Task: estimate the TASK result for an As vacancy near the interface of Al2O3 on cation-terminated In0.5Ga0.5As(001) (interface 2: lower cation-terminated In0.5Ga0.5As(001) against Al2O3, depth in In0.5Ga0.5As: 7.9 Å, nearest neighbors of site: 2 Ga + 2 In) (remark: one site in one model; shallow levels aren't counted).
Answer: stable charge state at the VBM of In0.5Ga0.5As 1 e and favored charge state under n-type-limit conditions, EF = EC of In0.5Ga0.5As -1 e